Computed values

PET-MAD-S 1.6 (machine-learned potential) gives In$_{3}$NAs$_{2}$ (P3m1) a volume of 24 Å³/atom. DFT (PBEsol) gives Zr3NbTi4Si8 (Pmm2) (-1.6% biaxial strain in the (001) plane) a calculated band gap of 0.0 eV.